First-principles data

[transition-state theory on r²SCAN-D4//ωB97M-V] the gas-phase reaction Zr(MeCp)2Me(OMe) + NH3 → Zr(MeCp)2Me(NH2) + MeOH (remark: not checked against measurements; the saddle lies below the separated products; the barrier from the reactants' complex may be much higher): log10(k_obs/s⁻¹) under pseudo-first-order conditions, 100 Pa co-reactant, 200 °C = -5.9, log10(k_obs/s⁻¹) under pseudo-first-order conditions, 100 Pa co-reactant, 300 °C = -4.6, log10(k_obs/s⁻¹) under pseudo-first-order conditions, 100 Pa co-reactant, 400 °C = -3.8
[transition-state theory on PBE0-D3(BJ)] gas-phase reaction WF6 + SiH4 → WHF5 + SiH3F (remark: not checked against measurements): log10(k_obs/s⁻¹) under pseudo-first-order conditions, 100 Pa co-reactant, 200 °C = -8.5, log10(k_obs/s⁻¹) under pseudo-first-order conditions, 100 Pa co-reactant, 300 °C = -6.4, log10(k_obs/s⁻¹) under pseudo-first-order conditions, 100 Pa co-reactant, 400 °C = -5.0